| compound | symmetry | method | result |
|---|---|---|---|
| orthorhombic EuIrGa2 | Cmcm | DFT (r2SCAN) | total DOS at the Fermi energy calculated with SOC 0.90 per eV per atom |
| LiTh2Ir4Si3 | P-4m2 | DFT (r2SCAN) | total DOS at the Fermi energy calculated with SOC 0.48 per eV per atom |
| cubic PdSnSb | F-43m | DFT (r2SCAN) | total DOS at the Fermi energy calculated with SOC 0.57 per eV per atom |
| YbRhB4 | Pbam | DFT (r2SCAN) | total DOS at the Fermi energy calculated with SOC 0.71 per eV per atom |
| monoclinic Rb3MnNp2Te6 | C2/m | r2SCAN+rVV10 | total DOS at the Fermi energy calculated with SOC 0.19 per eV per atom |
| orthorhombic CsRhNp2S4 | Cmcm | DFT (r2SCAN) | total DOS at the Fermi energy calculated with SOC 0.40 per eV per atom |
| Pt3Cu5 | Cmmm | DFT (r2SCAN) | total DOS at the Fermi energy calculated with SOC 0.48 per eV per atom; E_coh with spin-orbit coupling 4.51 eV per atom |
| tetragonal Mg3FePt12 | P4/mmm | DFT (r2SCAN) | total DOS at the Fermi energy calculated with SOC 0.82 per eV per atom; E_coh with spin-orbit coupling 4.99 eV per atom |
| monoclinic Au4SnGe2 | C2/m | DFT (r2SCAN) | total DOS at the Fermi energy calculated with SOC 0.35 per eV per atom |
| tetragonal La5Sc4Pt4 | I4/m | DFT (r2SCAN) | total DOS at the Fermi energy calculated with SOC 0.98 per eV per atom; E_coh with spin-orbit coupling 5.10 eV per atom |
| tetragonal MgTaN2 | P4/mmm | DFT (r2SCAN) | total DOS at the Fermi energy calculated with SOC 0.17 per eV per atom; E_coh with spin-orbit coupling 5.96 eV per atom |
| orthorhombic W3Mo | Immm | DFT (r2SCAN) | total DOS at the Fermi energy calculated with SOC 0.38 per eV per atom |
| monoclinic Y4BiAs2Te | P2/m | r2SCAN+rVV10 | total DOS at the Fermi energy calculated with SOC 0.26 per eV per atom |
| tetragonal Ag3SnSe4 | I-42m | r2SCAN+rVV10 | total DOS at the Fermi energy calculated with SOC 0.65 per eV per atom |
| orthorhombic PtAuGa2 | Pmc21 | DFT (r2SCAN) | total DOS at the Fermi energy calculated with SOC 0.26 per eV per atom |
| rhombohedral BaSrCa2Au4 | R-3m | DFT (r2SCAN) | total DOS at the Fermi energy calculated with SOC 0.50 per eV per atom |